## (11-22)-oriented Rb2Te2 surface (P-62m, No. 189)
r²SCAN+D3 results
surface formation energy: 0.3 J m-2

## AgMgGaSe3 (Cm), (010) surface
r²SCAN+rVV10 results
surface formation energy: 0.5 J m-2

## (112)-oriented PrCoGe3 surface (I4mm, No. 107), spin polarization neglected
r²SCAN results
surface formation energy: 1.1 J m-2

## (012)-oriented Cu2CdSnTe2Se2 surface (Fmm2, No. 42)
r²SCAN+rVV10 results
surface formation energy: 0.5 J m-2

## (100)-oriented CuGaSnS4 surface (I-4, No. 82)
r²SCAN results
surface formation energy: 0.6 J m-2

## (110)-oriented MgCdGe2P4 surface (I-4, No. 82)
r²SCAN results
surface formation energy: 0.8 J m-2

## Ga4GeS4 (Pa-3), (111) surface
r²SCAN results
remark: may be polar
surface formation energy: 0.8 J m-2

## (22-1)-oriented Au2InTe3 surface (Cc, No. 9)
r²SCAN+rVV10 results
surface formation energy: 0.4 J m-2

## (151)-oriented Pd4Te surface (Fdd2, No. 43)
r²SCAN results
surface formation energy: 1.1 J m-2

## Ca9Ge3O2 (P-3m1), (01-11) surface
r²SCAN results
surface formation energy: 0.9 J m-2

## (101)-oriented AgInSeS surface (I212121, No. 24)
r²SCAN results
surface formation energy: 0.4 J m-2

## (10-11)-oriented MoCo3 surface (P-6m2, No. 187)
r²SCAN results
surface formation energy: 2.2 J m-2